Computed values

- tetragonal AlPS4 [#112], tin on the aluminum site (SnAl), 1-in-4 replacement: PBE+D3(BJ) c 8.312 angstrom, average bond length at the dopant site (4 nearest neighbors) 2.595 angstrom, lattice volume change on a per-atom basis 2.167 %
- half-Heusler LiCdAs(110) slab [#216], 6.7 Å thick layer: PBEsol VBM depth below vacuum 4.35 eV